LDA gives Cs1 O2 Tl1 (R3̄m) (-2.25% biaxial strain in (0001), no Poisson relaxation) a total (electronic + ionic) dielectric constant of 14.6.
r²SCAN predicts that Hg4 Mg1 S1 Te4 (Imm2) has an atomic volume of 32.8 Å³/atom.
MACE-MPA-0 (machine-learned potential) predicts that BaHBrCl (Pm) (+0.5% biaxial strain in the (001) plane) has an atomic volume of 28.3 Å³/atom.
PET-MAD-S 1.6 (machine-learned potential) predicts that C2 Ge2 Sn1 Ta5 (R3m) (remark: without LO-TO splitting) has a highest phonon wavenumber at q = 0 (without LO–TO splitting) of 698 cm^-1.